formula	symmetry	system	theory	calculated VBM–CBM gap [eV]
MgCd₂ZnTe₂S₂	Cmm2, #35	-	HSE06	1.66
Tl4InI5	Immm	(010) surface, 13.7 Å film	HSE06	2.86
Rb₂PBr₅	-	film with its surfaces parallel to the (100) planes, ~12 Å thick, indexed on the ordered crystal's axes, outermost Br replaced by I	HSE06	2.82
MoPd3	I4/mmm	-	LDA	0.00
Cr₄CP₃	C2, #5	-	PBEsol	0.00
Y₅SnS₄	I4/m, #87	-	r²SCAN+D3(BJ)-ATM	0.00
HfIr2In	I4/mmm	(100) surface, 6.4 Å film	HSE06	0.00
ZrTiCu	-	(110) film, about 9 Å thick	HSE06	0.00